Within rev-vdW-DF2, Cd<sub>2</sub>Sc<sub>3</sub>InO<sub>8</sub> (R-3m) (under biaxial strain of -1.2% in the (0001) plane) is found to have a calculated energy band gap of 2.49 eV.
Within HSE06, CsIn<sub>3</sub>Br<sub>4</sub> (Cmmm) is found to have a calculated energy band gap of 2.49 eV.
MgSiAsP (I212121) was studied in AK13, where its calculated energy band gap equals 2.48 eV.
Within HISS+SOC, Hf<sub>3</sub>TiC<sub>2</sub>N<sub>2</sub> (Cmmm) is found to have a calculated energy band gap of 0.00 eV.
YHBrI (P6<sub>3</sub>mc) (+1% uniaxial strain parallel to [0001]) was studied in MGGAC, where its calculated energy band gap equals 4.00 eV.
Within r2SCAN, TaPt<sub>2</sub> (Immm) (strained +3.6% in shear between [100] and [010]) is found to have a calculated energy band gap of 0.00 eV.
marcasite-type RuN<sub>2</sub> (at 9 gigapascals) was studied in HSE06, where its calculated energy band gap equals 0.00 eV.
Ag<sub>3</sub>In (P6<sub>3</sub>/mmc) was studied in HSE06, where its calculated energy band gap equals 0.00 eV.
ordered Hf<sub>0.2</sub>Zr<sub>0.8</sub>Se<sub>2</sub> (P-3m1) was studied in PBE0-1/3, where its calculated energy band gap equals 2.07 eV.
Cs2K3ClI4 (Immm) was studied in DD-RSH-CAM+SOC, where its calculated energy band gap equals 6.27 eV.
Within PBEsol, AgPbAsO<sub>4</sub> (P-1) is found to have a calculated energy band gap of 1.96 eV.
Within GW (G0W0@r2SCAN), cotunnite HfO<sub>2</sub> (under biaxial strain of +2.4% in the (001) plane) is found to have a calculated energy band gap of 4.95 eV. In the lab, unstrained HfO2 (phase not stated) shows a band gap of 5.5 eV.
ordered Mg<sub>0.5</sub>Zn<sub>0.5</sub>Se (R3m) was studied in DSH, where its calculated energy band gap equals 3.34 eV.
TaHfSi<sub>2</sub>P<sub>2</sub> (P4mm) (at the lattice parameters of TaNbSi<sub>2</sub>P<sub>2</sub>) was studied in HSE06, where its calculated energy band gap equals 0.00 eV.
BaZnO2 (Cmcm) (+1% biaxial strain in the (010) plane) was studied in HSE06, where its calculated energy band gap equals 3.80 eV.
SrMgSe<sub>2</sub> (R-3m) (under biaxial strain of +1% in the (0001) plane) was studied in PBEsol0, where its calculated energy band gap equals 3.60 eV.
MgLaCuP<sub>2</sub> (P3m1) ((11-20) plane strained biaxially by -2.4%, remaining dimensions unchanged) was studied in r2SCANh+SOC, where its calculated energy band gap equals 1.13 eV.
ordered CdAs<sub>0.75</sub>P<sub>1.25</sub> (P2) was studied in r2SCANh, where its calculated energy band gap equals 1.38 eV.
Within HSE06, Mg<sub>4</sub>Pt<sub>2</sub>SnGe (P-6m2) is found to have a calculated energy band gap of 0.00 eV.
Within PBEsol+SOC, Na<sub>3</sub>PoF (Pm-3m) is found to have a calculated energy band gap of 0.93 eV.
Within rev-vdW-DF2, Mn<sub>2</sub>CoAl (F-43m) is found to have a calculated energy band gap of 0.00 eV.
B2 NiMn (Pm-3m) (+1.6% uniaxial strain along [110]) was studied in HSEsol, where its calculated energy band gap equals 0.00 eV. In the lab, unstrained NiMn (L1_0, P4/mmm) shows a band gap of 0 eV (a metal, no gap).
Within LDA, Sr<sub>2</sub>Mg<sub>2</sub>CdAgSn<sub>4</sub> (C222) is found to have a calculated energy band gap of 0.00 eV.
In<sub>3</sub>GaAl<sub>2</sub>Sb<sub>6</sub> (P-4m2) was studied in HSE06, where its calculated energy band gap equals 0.89 eV.